DFT-HSE06 gives C on Si's site near the interface of SiO2 on Si(001) (3.8 Å into the Si from interface 1) (remark: one site in one model; shallow levels aren't counted) a stable charge q for EV ≤ EF ≤ EC of Si of 0.00 e. HISS predicts that a Si dangling bond (backed by two Si and one O) with added NH2 near the interface of HfO2/SiO2 on Si(001) (0.6 Å into the Si from interface 1, the upper (001) face of Si against SiO2) (remark: one site in one model; shallow levels aren't counted; a lower structure may be missing) has a stable charge q for EV ≤ EF ≤ EC of Si of 0.00 e.